First-principles data

a-InGaZnO4 at a low density of 5.53 g/cm³, Zn atom (bonded to 4 O; to 5 O without the defect; 3.96 Å from the defect) at an O vacancy (charge 0; the missing O was bonded to 2 In and 2 Ga; nearest metals Ga at 1.7 Å, In at 1.8 Å, In at 2.4 Å, Ga at 2.5 Å and In at 3.3 Å); HSE06 on r²SCAN geometries (remark: such values missed their lab check; a learned potential made the glass); quadrupole coupling C_Q of ⁶⁷Zn 29.9 MHz
α-quartz SiO2 [P3221], Sn on Si's site next to interstitial H, charge 0, spin 1/2, about C1 symmetry, nucleus: O with 1 Si at 1.61 Å and 1 Sn at 1.95 Å, 1.95 Å from the atom with the most spin; r²SCAN on HSE06 geometries; quadrupole coupling eQVzz/h of ¹⁷O -4.30 MHz; net spin on the atom (in its Voronoi cell) 0.120 electrons
Al(acac) adsorbed on Mo(110), acac: acetylacetonate; r²SCAN+rVV10//rev-vdW-DF2 (remark: the same calculation in rev-vdW-DF2 missed its lab check); formation energy (against Al(s), CH4(g), H2O(g) and H2(g)) 1.88 eV
t-HfO2 (101) slab in vacuum (P42/nmc, 5 cation layers), Miller indices referred to a 3.6 × 3.6 × 5.2 Å cell, 3 HCl adsorbed per 45 Å² surface cell on each side; PBEsol on r²SCAN+rVV10 geometries (remark: not checked against measurements; it may have no barrier to the lower form; only metastable); surface energy (mean of both faces, relative to the crystal and free HCl at 0 K) 0.0 J/m²; energy relative to the bulk monoclinic (P21/c) phase and free HCl at 0 K 123.3 meV per cation; energy change from the bare film (per HCl taken up, negative if favorable) -1.193 eV
gaseous LuCl, name: lutetium monochloride; ωB97X-D3(BJ); Hirshfeld charge on the Lu atom 0.30 e; Hirshfeld charge on the Cl atom -0.30 e
beta-silicon nitride, P–P complex (P(Si)–P(Si)), q = 0; r²SCAN; Bader charge of N (one atom 3.5 Å from the defect's centre) -2.29 e; Bader charge of Si (mean over 2 atoms 3.6 Å from the defect's centre) 3.08 e; Bader charge of N (mean over 2 atoms 3.7 Å from the defect's centre) -2.24 e; Bader charge of N (one atom 4.2 Å from the defect's centre) -2.32 e
gas-phase DEA reaction CoOF + e⁻ → CoF + O⁻; ωB97M-V//ωB97X-D3(BJ) (remark: not checked against measurements; unsure, as CCSD(T) disagrees; a ground state's spin is unsure; spin-contaminated); thermochemical threshold energy at 0 K 2.65 eV
breakup of the free negative ion SiCl(SH)⁻ into Si(SH) and Cl⁻ fragments; ωB97M-V//ωB97X-D3(BJ) (remark: not checked against measurements); dissociation energy at 0 K 1.71 eV
NH2- and H-covered (10-10) face of AlN (one NH2 on each topmost aluminum, one H on each topmost nitrogen), etch step *Al + *NH2 + HF(g) → *Al-F + NH3(g) (HF turning NH2 into NH3), supercell cross-section 0.93 nm²; r²SCAN+rVV10 (remark: the saddle covers only a later part of the step); change in the cell's outward dipole (at the transition state, from the surface before the step) 0.04 e Å
SiMe3(OEt) adsorbed on Ru(0001), with a quarter layer of O in hcp hollows (2×2), molecularly adsorbed at 0.99 per nm²; vdW-DF2 (remark: not checked against measurements); adsorption energy (negative if bound) -0.67 eV
clean RuAl(110) slab, surface Ru atom (bonded to 6 Al and 4 Ru, and to F of the adsorbate; level with the adsorbate-free surface's top heavy atom) beside intact adsorbed MoF6, at a coverage of 1.00/nm²; r²SCAN ΔSCF on r²SCAN+rVV10 geometries (remark: its lab check passed, but had no case like this; partly dissociated, with a bond stretched by over 18%; its calibration, in a metal, may not carry over; at best metastable, as a reacted form is lower); core-level Ru 3d5/2 binding energy (from the Fermi level, calibrated to one measured line) 278.61 eV
initially unpassivated aluminum (111) surface with fluorine adsorbed to an areal density of 29.0 atoms/nm², 0.83 nm^2 surface supercell; r²SCAN+rVV10 (remark: a rebuilt layer, which a real surface needn't reach); number of broken back bonds in the cell 46